Simulation summary

With r2SCAN+D3(BJ), we obtain for Ge4SnSiN8 (R3m) (remark: doubtful: it includes the strain energy of another functional's geometry) a mixing energy relative to Ge<sub>2</sub>SiN<sub>4</sub> and Ge<sub>2</sub>SnN<sub>4</sub> in the R3m structure of 49.97 meV per atom.